Computed values

Q: What does RPBE on rescaled r²SCAN geometries give for a free-standing 1.17 nm thick (10-10) film of Pd2Al3 in P-3m1 (10 atomic layers, both faces Al-terminated, 300 K, current along [0001]) (remark: not checked against measurements)?
A: The ballistic electrical conductance per unit transverse length is 5.37 G₀/nm, the area-specific ballistic conductance G_bal/A is 0.351 ×10¹⁵ S/m², the (G_bal/A)/(G_bal/A)_bulk is 0.770 and the bulk-normalized conductivity (CRTA, same τ as bulk) is 0.612.

Q: What does r2SCAN give for a substrate-free layer, 3.08 nm thick, parallel to the (111) plane of elemental rhodium in Fm3̄m, No. 225 (14 atomic layers, with 8 H atoms/nm² adsorbed in an ordered layer on the top face, 300 K, current along [1-21]) (remark: not checked against measurements; magnetic here, unlike the bulk, perhaps spuriously; functionals differ widely on its moments)?
A: The ballistic electrical conductance per unit transverse length is 67.8 G₀/nm, the area-specific ballistic conductance G_bal/A is 1.71 ×10¹⁵ S/m², the (G_bal/A)/(G_bal/A)_bulk is 0.741, the bulk-normalized conductivity (CRTA, same τ as bulk) is 0.579, the majority-spin fraction of the ballistic conductance is 50 % and the ballistic conductance normalised by that of the bare film for the same transport direction is 0.953.

Task: estimate the r2SCAN result for a free-standing 1.75 nm thick (112) film of NbP in I41md (16 atomic layers, unlike faces with the top one Nb-terminated, 300 K, current along [11-1]) (remark: not checked against measurements; magnetic here, unlike the bulk, perhaps spuriously; functionals differ widely on its moments).
Answer: ballistic Landauer conductance per unit width at μ − E_F = -0.2 eV 2.55 G₀/nm, ballistic Landauer conductance per unit width at μ − E_F = -0.1 eV 2.56 G₀/nm, ballistic Landauer conductance per unit width at μ − E_F = +0.1 eV 2.51 G₀/nm and ballistic Landauer conductance per unit width at μ − E_F = +0.2 eV 3.53 G₀/nm

Q: What does PBEsol on rescaled r²SCAN geometries give for a free-standing 1.13 nm thick (112) film of NbAs in I41md (10 atomic layers, unlike faces with the top one Nb-terminated, with 3.2 N atoms/nm² adsorbed in an ordered layer on the top face, 300 K, current along [11-1]) (remark: not checked against measurements; functionals differ widely on its moments)?
A: The ballistic Landauer conductance per unit width at μ − E_F = -0.2 eV is 2.16 G₀/nm, the ballistic Landauer conductance per unit width at μ − E_F = -0.1 eV is 2.37 G₀/nm, the ballistic Landauer conductance per unit width at μ − E_F = +0.1 eV is 2.99 G₀/nm and the ballistic Landauer conductance per unit width at μ − E_F = +0.2 eV is 2.93 G₀/nm.

Task: estimate the r2SCAN result for a free-standing 2.25 nm thick (010) film of TiSi2 in Cmcm (16 atomic layers, both faces Si-terminated and cut 1.99 Å above the next Ti layer, 300 K, current along [100]) (remark: not checked against measurements).
Answer: ballistic electrical conductance per unit transverse length 13.0 G₀/nm, area-specific ballistic conductance G_bal/A 0.446 ×10¹⁵ S/m², (G_bal/A)/(G_bal/A)_bulk 1.23 and bulk-normalized conductivity (CRTA, same τ as bulk) 1.19

Task: estimate the RPBE on rescaled r²SCAN geometries result for a substrate-free layer, 0.42 nm thick, parallel to the (111) plane of osmium monosilicide in Pm3̄m, No. 221 (5 atomic layers, both faces Si-terminated, 300 K, current along [1-21]) (remark: not checked against measurements).
Answer: ballistic Landauer conductance per unit width at μ − E_F = -0.2 eV 3.14 G₀/nm, ballistic Landauer conductance per unit width at μ − E_F = -0.1 eV 3.62 G₀/nm, ballistic Landauer conductance per unit width at μ − E_F = +0.1 eV 4.03 G₀/nm and ballistic Landauer conductance per unit width at μ − E_F = +0.2 eV 3.48 G₀/nm

Task: estimate the RPBE on rescaled r²SCAN geometries result for a substrate-free layer, 1.11 nm thick, parallel to the (001) plane of nickel monosilicide in Pnma, No. 62 (16 atomic layers, both faces Si-terminated and cut 0.59 Å above the next Ni layer, with 5.9 N atoms/nm² adsorbed in an ordered layer on the top face, 300 K, current along [010]) (remark: not checked against measurements).
Answer: ballistic electrical conductance per unit transverse length 8.63 G₀/nm, area-specific ballistic conductance G_bal/A 0.590 ×10¹⁵ S/m², (G_bal/A)/(G_bal/A)_bulk 1.05, bulk-normalized conductivity (CRTA, same τ as bulk) 0.744 and ballistic conductance normalised by that of the bare film for the same transport direction 1.13

Q: What does PBEsol on rescaled r²SCAN geometries give for a substrate-free layer, 1.24 nm thick, parallel to the (101̄0) plane of tantalum heminitride in P3̄m1, No. 164 (14 atomic layers, both faces Ta-terminated and cut 0.89 Å above the next Ta layer, 300 K, current along [1-210]) (remark: not checked against measurements; functionals differ widely on its moments)?
A: The ballistic Landauer conductance per unit width at μ − E_F = -0.2 eV is 9.69 G₀/nm, the ballistic Landauer conductance per unit width at μ − E_F = -0.1 eV is 9.62 G₀/nm, the ballistic Landauer conductance per unit width at μ − E_F = +0.1 eV is 9.60 G₀/nm and the ballistic Landauer conductance per unit width at μ − E_F = +0.2 eV is 9.54 G₀/nm.

Q: What does PBEsol + non-self-consistent spin-orbit coupling on rescaled r²SCAN geometries give for a substrate-free layer, 0.55 nm thick, parallel to the (001) plane of zirconium disilicide in Cmcm, No. 63 (3 atomic layers, 300 K, current along [1-10]) (remark: not checked against measurements)?
A: The ballistic electrical conductance per unit transverse length is 3.57 G₀/nm, the area-specific ballistic conductance G_bal/A is 0.507 ×10¹⁵ S/m², the (G_bal/A)/(G_bal/A)_bulk is 2.10 and the bulk-normalized conductivity (CRTA, same τ as bulk) is 2.44.

Task: estimate the PBEsol on rescaled r²SCAN geometries result for a substrate-free layer, 3.11 nm thick, parallel to the (110) plane of copper dialuminide in I4/mcm, No. 140 (29 atomic layers, both faces Al-terminated and cut 1.35 Å above the next Al layer, with 4.9 F atoms/nm² adsorbed in an ordered layer on the top face, 300 K, current along [1-1-1]) (remark: not checked against measurements).
Answer: ballistic electrical conductance per unit transverse length 27.9 G₀/nm, area-specific ballistic conductance G_bal/A 0.694 ×10¹⁵ S/m², (G_bal/A)/(G_bal/A)_bulk 0.706, bulk-normalized conductivity (CRTA, same τ as bulk) 0.561 and ballistic conductance normalised by that of the bare film for the same transport direction 0.848

Q: What does PBEsol + non-self-consistent spin-orbit coupling on rescaled r²SCAN geometries give for a free-standing 1.13 nm thick (100) film of HfN in Fm-3m (5 atomic layers, 300 K, current along [011]) (remark: not checked against measurements)?
A: The ballistic electrical conductance per unit transverse length is 13.6 G₀/nm, the area-specific ballistic conductance G_bal/A is 0.939 ×10¹⁵ S/m², the (G_bal/A)/(G_bal/A)_bulk is 0.819 and the bulk-normalized conductivity (CRTA, same τ as bulk) is 0.715.

Q: What does r2SCAN give for a free-standing 0.47 nm thick (110) film of TaN in Fm-3m (3 atomic layers, 300 K, current along [001]) (remark: not checked against measurements; magnetic here, unlike the bulk, perhaps spuriously; functionals differ widely on its moments; another spin state competes)?
A: The ballistic Landauer conductance per unit width at μ − E_F = -0.2 eV is 5.74 G₀/nm, the ballistic Landauer conductance per unit width at μ − E_F = -0.1 eV is 5.62 G₀/nm, the ballistic Landauer conductance per unit width at μ − E_F = +0.1 eV is 5.70 G₀/nm and the ballistic Landauer conductance per unit width at μ − E_F = +0.2 eV is 5.88 G₀/nm.

Q: What does RPBE on rescaled r²SCAN geometries give for a substrate-free layer, 1.07 nm thick, parallel to the (101̄1) plane of vanadium disilicide in P6₂22, No. 180 (23 atomic layers, both faces Si-terminated and cut 0.60 Å above the next Si layer, 300 K, current along [11-2-3]) (remark: not checked against measurements; functionals differ widely on its moments)?
A: The ballistic electrical conductance per unit transverse length is 3.86 G₀/nm, the area-specific ballistic conductance G_bal/A is 0.275 ×10¹⁵ S/m², the (G_bal/A)/(G_bal/A)_bulk is 0.615 and the bulk-normalized conductivity (CRTA, same τ as bulk) is 0.309.

Task: estimate the r2SCAN result for a substrate-free layer, 2.99 nm thick, parallel to the (0001) plane of elemental ruthenium in P6₃/mmc, No. 194 (14 atomic layers, with 7.9 H atoms/nm² adsorbed in an ordered layer on the top face, 300 K, current along [1-100]) (remark: not checked against measurements).
Answer: ballistic Landauer conductance per unit width at μ − E_F = -0.2 eV 50.7 G₀/nm, ballistic Landauer conductance per unit width at μ − E_F = -0.1 eV 52.7 G₀/nm, ballistic Landauer conductance per unit width at μ − E_F = +0.1 eV 54.8 G₀/nm and ballistic Landauer conductance per unit width at μ − E_F = +0.2 eV 54.9 G₀/nm

Task: estimate the r2SCAN result for a substrate-free layer, 0.49 nm thick, parallel to the (100) plane of platinum dialuminide in Fm3̄m, No. 225 (3 atomic layers, both faces Al-terminated, 300 K, current along [001]) (remark: not checked against measurements).
Answer: ballistic electrical conductance per unit transverse length 4.63 G₀/nm, area-specific ballistic conductance G_bal/A 0.730 ×10¹⁵ S/m², (G_bal/A)/(G_bal/A)_bulk 0.793 and bulk-normalized conductivity (CRTA, same τ as bulk) 0.732

Q: What does PBEsol on rescaled r²SCAN geometries give for a free-standing 1.12 nm thick (110) film of W in Im-3m (5 atomic layers, with 7 O atoms/nm² adsorbed in an ordered layer on the top face, 300 K, current along [001]) (remark: not checked against measurements)?
A: The ballistic electrical conductance per unit transverse length is 12.0 G₀/nm, the area-specific ballistic conductance G_bal/A is 0.831 ×10¹⁵ S/m², the (G_bal/A)/(G_bal/A)_bulk is 0.840, the bulk-normalized conductivity (CRTA, same τ as bulk) is 0.590 and the ballistic conductance normalised by that of the bare film for the same transport direction is 0.648.

Q: What does PBEsol on rescaled r²SCAN geometries give for a substrate-free layer, 0.71 nm thick, parallel to the (111) plane of gold in Fm3̄m, No. 225 (3 atomic layers, with 6.8 F atoms/nm² adsorbed in an ordered layer on the top face, 300 K, current along [1-21]) (remark: not checked against measurements)?
A: The ballistic Landauer conductance per unit width at μ − E_F = -0.2 eV is 6.59 G₀/nm, the ballistic Landauer conductance per unit width at μ − E_F = -0.1 eV is 6.72 G₀/nm, the ballistic Landauer conductance per unit width at μ − E_F = +0.1 eV is 6.80 G₀/nm and the ballistic Landauer conductance per unit width at μ − E_F = +0.2 eV is 6.84 G₀/nm.

Q: What does r2SCAN give for a substrate-free layer, 1.19 nm thick, parallel to the (101) plane of moly disilicide in I4/mmm, No. 139 (12 atomic layers, both faces Si-terminated and cut 0.99 Å above the next Mo layer, with 7.4 F atoms/nm² adsorbed in an ordered layer on the top face, 300 K, current along [1-1-1]) (remark: not checked against measurements)?
A: The ballistic Landauer conductance per unit width at μ − E_F = -0.2 eV is 3.38 G₀/nm, the ballistic Landauer conductance per unit width at μ − E_F = -0.1 eV is 3.37 G₀/nm, the ballistic Landauer conductance per unit width at μ − E_F = +0.1 eV is 3.45 G₀/nm and the ballistic Landauer conductance per unit width at μ − E_F = +0.2 eV is 2.92 G₀/nm.

Task: estimate the PBEsol on rescaled r²SCAN geometries result for a substrate-free layer, 1.86 nm thick, parallel to the (110) plane of cobalt monosilicide in P2₁3, No. 198 (36 atomic layers, both faces Si-terminated and cut 0.58 Å above the next Co/Si layer, 300 K, current along [1-10]) (remark: not checked against measurements; functionals differ widely on its moments).
Answer: ballistic Landauer conductance per unit width at μ − E_F = -0.2 eV 6.23 G₀/nm, ballistic Landauer conductance per unit width at μ − E_F = -0.1 eV 5.28 G₀/nm, ballistic Landauer conductance per unit width at μ − E_F = +0.1 eV 5.63 G₀/nm and ballistic Landauer conductance per unit width at μ − E_F = +0.2 eV 4.49 G₀/nm

Task: estimate the r2SCAN result for a substrate-free layer, 1.16 nm thick, parallel to the (110) plane of Al₂Sc in Fd3̄m, No. 227 (9 atomic layers, both faces Al-terminated, 300 K, current along [001]) (remark: not checked against measurements).
Answer: ballistic electrical conductance per unit transverse length 5.44 G₀/nm, area-specific ballistic conductance G_bal/A 0.364 ×10¹⁵ S/m², (G_bal/A)/(G_bal/A)_bulk 0.682 and bulk-normalized conductivity (CRTA, same τ as bulk) 0.429

Task: estimate the PBEsol result for a substrate-free layer, 1.13 nm thick, parallel to the (111) plane of platinum in Fm3̄m, No. 225 (5 atomic layers, with 7.5 H atoms/nm² adsorbed in an ordered layer on the top face, 300 K, current along [10-1]) (remark: not checked against measurements).
Answer: ballistic Landauer conductance per unit width at μ − E_F = -0.2 eV 24.8 G₀/nm, ballistic Landauer conductance per unit width at μ − E_F = -0.1 eV 26.6 G₀/nm, ballistic Landauer conductance per unit width at μ − E_F = +0.1 eV 19.7 G₀/nm and ballistic Landauer conductance per unit width at μ − E_F = +0.2 eV 17.5 G₀/nm

Q: What does r2SCAN give for a free-standing 0.71 nm thick (001) film of Os2Al3 in I4/mmm (5 atomic layers, both faces Al-terminated and cut 1.26 Å above the next Os layer, 300 K, current along [110]) (remark: not checked against measurements)?
A: The ballistic Landauer conductance per unit width at μ − E_F = -0.2 eV is 5.70 G₀/nm, the ballistic Landauer conductance per unit width at μ − E_F = -0.1 eV is 4.86 G₀/nm, the ballistic Landauer conductance per unit width at μ − E_F = +0.1 eV is 3.99 G₀/nm and the ballistic Landauer conductance per unit width at μ − E_F = +0.2 eV is 3.78 G₀/nm.

Q: What does RPBE on rescaled r²SCAN geometries give for a substrate-free layer, 1.85 nm thick, parallel to the (111) plane of titanium monoaluminide in P4/mmm, No. 123 (indices of the four-atom cell, 8 atomic layers, 300 K, current along [1-10]) (remark: not checked against measurements; a lower magnetic state may have been missed; functionals differ widely on its moments)?
A: The ballistic electrical conductance per unit transverse length is 12.3 G₀/nm, the area-specific ballistic conductance G_bal/A is 0.508 ×10¹⁵ S/m², the (G_bal/A)/(G_bal/A)_bulk is 0.603, the bulk-normalized conductivity (CRTA, same τ as bulk) is 0.429 and the majority-spin fraction of the ballistic conductance is 47 %.

Q: What does r2SCAN give for a substrate-free layer, 2.85 nm thick, parallel to the (001) plane of tantalum monophosphide in I4₁md, No. 109 (20 atomic layers, unlike faces with the top one Ta-terminated, 300 K, current along the more conductive in-plane <100> axis) (remark: not checked against measurements; magnetic here, unlike the bulk, perhaps spuriously; functionals differ widely on its moments)?
A: The ballistic electrical conductance per unit transverse length is 8.55 G₀/nm, the area-specific ballistic conductance G_bal/A is 0.233 ×10¹⁵ S/m², the (G_bal/A)/(G_bal/A)_bulk is 4.55, the bulk-normalized conductivity (CRTA, same τ as bulk) is 3.50 and the majority-spin fraction of the ballistic conductance is 49 %.

Task: estimate the r2SCAN result for a free-standing 0.84 nm thick (10-10) film of MoP in P-6m2 (6 atomic layers, unlike faces with the top one P-terminated, with 9.7 O atoms/nm² adsorbed in an ordered layer on the top face, 300 K, current along [1-210]) (remark: not checked against measurements).
Answer: ballistic electrical conductance per unit transverse length 5.57 G₀/nm, area-specific ballistic conductance G_bal/A 0.513 ×10¹⁵ S/m², (G_bal/A)/(G_bal/A)_bulk 0.856, bulk-normalized conductivity (CRTA, same τ as bulk) 0.573 and ballistic conductance normalised by that of the bare film for the same transport direction 0.724

Q: What does RPBE on rescaled r²SCAN geometries give for a substrate-free layer, 0.87 nm thick, parallel to the (110) plane of Ru₂Al₃ in I4/mmm, No. 139 (4 atomic layers, 300 K, current along [1-1-1]) (remark: not checked against measurements)?
A: The ballistic electrical conductance per unit transverse length is 4.97 G₀/nm, the area-specific ballistic conductance G_bal/A is 0.437 ×10¹⁵ S/m², the (G_bal/A)/(G_bal/A)_bulk is 1.36 and the bulk-normalized conductivity (CRTA, same τ as bulk) is 1.09.